* atomic N adsorbed on Ru(0001) precovered with 1.3 dmpd per nm², 1.59 nm² cell, dmpd: 2,4-dimethylpentadienyl: optB88-vdW//rev-vdW-DF2 (remark: the same calculation in rev-vdW-DF2 missed its lab check on clean surfaces; the clean surface's cell may differ in width) E_ads − E_ads(clean surface), positive if weaker -0.03 eV
* Si3H8 adsorbed on Si-terminated IrSi(011) (axes b < a < c) precovered with 4.4 PF3 per nm², surface cell area 1.57 nm²: RPBE//rev-vdW-DF2 (remark: the same calculation in rev-vdW-DF2 missed its lab check on clean surfaces; an adsorbed state may be short-lived; it may split as it lands; it binds differently on the clean surface) E_ads − E_ads(clean surface), positive if weaker -0.22 eV
* H2O adsorbed on the Rh(211) surface with 1.7 preadsorbed EtCp ligands per nm², surface cell area 1.78 nm²: r2SCAN+rVV10//rev-vdW-DF2 (remark: the same calculation in rev-vdW-DF2 missed its lab check on clean surfaces; the slab's lower magnetic state isn't used; the clean surface's cell may differ in width) E_ads − E_ads(clean surface), positive if weaker 0.06 eV
* adsorbed Si3H8 on the silicon-terminated (110) surface of Mo3Si already bearing 3.7 N(CH3)2 per square nanometer, surface cell area 1.35 nm²: rev-vdW-DF2 (remark: this method missed its lab check on clean surfaces; the layer rearranges into a higher form than its reference, and a lower one may exist; an adsorbate has partly split; it may split as it lands; the search may have missed a lower arrangement of the layer) E_ads − E_ads(clean surface), positive if weaker 0.64 eV
* Al(CH3)2 adsorbed on Al/Ni-terminated NiAl(110) precovered with 2.4 acac per nm², 1.64 nm² cell, acac: acetylacetonate: RPBE//rev-vdW-DF2 (remark: the same calculation in rev-vdW-DF2 missed its lab check on clean surfaces; the clean surface's cell may differ in width) E_ads − E_ads(clean surface), positive if weaker 0.42 eV
* NH2 adsorbed on Mo(321) precovered with 1.2 PhEt per nm², 1.67 nm² cell, PhEt: ethylbenzene: RPBE//rev-vdW-DF2 (remark: the same calculation in rev-vdW-DF2 missed its lab check on clean surfaces; the clean surface's cell may differ in width) E_ads − E_ads(clean surface), positive if weaker 0.04 eV
* OOH on O-precovered Ir(111) (9.7 O/nm²), surface cell area 1.03 nm²: optB88-vdW//rev-vdW-DF2 (remark: the same calculation in rev-vdW-DF2 missed its lab check on clean surfaces; the layer rearranges into a higher form than its reference, and a lower one may exist; an adsorbed state may be short-lived; the search may have missed a lower arrangement of the layer) E_ads − E_ads(clean surface), positive if weaker 0.43 eV
* Si3H8 adsorbed on Co/Si-terminated CoSi(100) precovered with 1.9 (EtCp) per nm², surface cell area 1.56 nm²: RPBE//rev-vdW-DF2 (remark: the same calculation in rev-vdW-DF2 missed its lab check on clean surfaces; it may split as it lands; an adsorbate has partly split; an adsorbed state may be short-lived; the clean surface's cell may differ in width) E_ads − E_ads(clean surface), positive if weaker 0.85 eV